Computed values

Within PBEsol, hexagonal Al₂SrP₂ (No. 194) (remark: without LO-TO splitting) is found to have a highest zone-center phonon of 431 cm⁻¹.
Within PET-MAD-S 1.6 (machine-learned potential), triclinic CdAu₂SiSeTe₃ (No. 1) (remark: without LO-TO splitting) is found to have a highest zone-center phonon of 385 cm⁻¹.
Measurements on Ge (diamond, Fd-3m) find a highest zone-centre phonon of 300.7 cm⁻¹ (single crystal, 298 K, Raman scattering). Within CHGNet 0.3.0 (machine-learned potential), monoclinic germanium (No. 12) (remark: without LO-TO splitting) is found to have a highest zone-center phonon of 201 cm⁻¹.
Within r2SCAN, Cs2HI (P4/mbm) (+1% biaxial strain in the (001) plane, other dimensions held) (remark: without LO-TO splitting) is found to have a highest zone-center phonon of 600 cm⁻¹.
TaMo15 (Pm-3m) was studied in HSE06 (remark: without LO-TO splitting), where its highest zone-center phonon equals 279 cm⁻¹.
Within PET-OMat-S (machine-learned potential), Nd2FeCoO6 (P4/mmm) (remark: without LO-TO splitting) is found to have a highest zone-center phonon of 681 cm⁻¹.
orthorhombic Ru₄Zr₂NbGe₂Si₂ (No. 71) was studied in PET-OMAD-S (machine-learned potential) (remark: without LO-TO splitting), where its highest zone-center phonon equals 439 cm⁻¹.
orthorhombic BiAu₂Sr₂ (No. 71) was studied in PBEsol (remark: without LO-TO splitting), where its highest zone-center phonon equals 140 cm⁻¹.
Within PET-OMAD-S+D3(BJ) (machine-learned potential), triclinic C₁₀H₁₆O₅ (No. 1) (pressurized to 1 GPa) (remark: without LO-TO splitting) is found to have a highest zone-center phonon of 3241 cm⁻¹.
Ir4Ni5 (I4/mmm) was studied in PET-OMat-S (machine-learned potential) (remark: without LO-TO splitting), where its highest zone-center phonon equals 256 cm⁻¹.
monoclinic ordered In₀.₂₅Al₀.₇₅N (No. 6) ((001) in-plane biaxial strain of +3%) was studied in PBEsol (remark: without LO-TO splitting), where its highest zone-center phonon equals 731 cm⁻¹.
CaNiO (P42/mmc) was studied in HSE06 (remark: without LO-TO splitting), where its highest zone-center phonon equals 731 cm⁻¹.
Within rVV10, orthorhombic SnCdS₂ (No. 38) (remark: without LO-TO splitting) is found to have a highest zone-center phonon of 196 cm⁻¹.
tetragonal Ni₂CrCa₅O₈ (No. 123) was studied in PBEsol (remark: without LO-TO splitting), where its highest zone-center phonon equals 533 cm⁻¹.
Sc2BiS (R-3m) was studied in SevenNet-l3i5 (machine-learned potential) (remark: without LO-TO splitting), where its highest zone-center phonon equals 383 cm⁻¹.
Within PET-OMAD-S (machine-learned potential), tetragonal Ir₂MoTiY (No. 119) (remark: without LO-TO splitting) is found to have a highest zone-center phonon of 290 cm⁻¹.
MgZr4Co5 (P4/mmm) was studied in EAM (force field) (remark: without LO-TO splitting), where its highest zone-center phonon equals 293 cm⁻¹.
Within SevenNet-l3i5 (machine-learned potential), hexagonal Ga₄SiC₄ (No. 186) (remark: without LO-TO splitting) is found to have a highest zone-center phonon of 752 cm⁻¹.
orthorhombic HgAsP (No. 24) was studied in PET-OMat-S (machine-learned potential) (remark: without LO-TO splitting), where its highest zone-center phonon equals 344 cm⁻¹.
CsKMg2BiSb (Aem2) was studied in PET-MAD-S 1.6 (machine-learned potential) (remark: without LO-TO splitting), where its highest zone-center phonon equals 277 cm⁻¹.
Within PBEsol, cubic Ga₂Y₆O (No. 225) (remark: without LO-TO splitting) is found to have a highest zone-center phonon of 396 cm⁻¹.
LaHAt2 (R3m) was studied in rev-vdW-DF2 (remark: without LO-TO splitting), where its highest zone-center phonon equals 852 cm⁻¹.
Within SevenNet-l3i5 (machine-learned potential), RbLi2SbCl6 (R-3) (remark: without LO-TO splitting) is found to have a highest zone-center phonon of 290 cm⁻¹.
Ca2CuAgNiO2S2 (I-4m2) was studied in PET-OMat-S (machine-learned potential) (remark: without LO-TO splitting), where its highest zone-center phonon equals 590 cm⁻¹.
hexagonal Sc₂N (No. 186) was studied in PET-OMat-S (machine-learned potential) (remark: without LO-TO splitting), where its highest zone-center phonon equals 456 cm⁻¹.
Within PBEsol, monoclinic Ag₃Au₂Pt₄ (No. 12) (remark: without LO-TO splitting) is found to have a highest zone-center phonon of 183 cm⁻¹.
Within PET-OMAD-S (machine-learned potential), trigonal WTaSi₂C₄ (No. 156) (remark: without LO-TO splitting) is found to have a highest zone-center phonon of 782 cm⁻¹.
Within PET-MAD-S 1.6 (machine-learned potential), monoclinic Cu₃SbTe₄ (No. 12) (remark: without LO-TO splitting) is found to have a highest zone-center phonon of 214 cm⁻¹.
hexagonal AlSrGe (No. 187) was studied in PBEsol (remark: without LO-TO splitting), where its highest zone-center phonon equals 357 cm⁻¹.
rhombohedral zinc silicon nitride (No. 166) was studied in PBEsol (remark: without LO-TO splitting), where its highest zone-center phonon equals 1191 cm⁻¹.
Within MACE-MPA-0 (machine-learned potential), rhombohedral Ni₄Fe₃ (No. 146) (remark: without LO-TO splitting) is found to have a highest zone-center phonon of 232 cm⁻¹.
hexagonal CuNiSr₂ (No. 194) was studied in PBEsol (remark: without LO-TO splitting), where its highest zone-center phonon equals 212 cm⁻¹.